DFT results

r2SCAN+rVV10//PBE0-D3(BJ) run on gas-phase reaction Al2(C2H5)6 → 2 Al(C2H5)3 (remark: not checked against measurements) finished: dissociation enthalpy at 298 K = 103.8 kJ/mol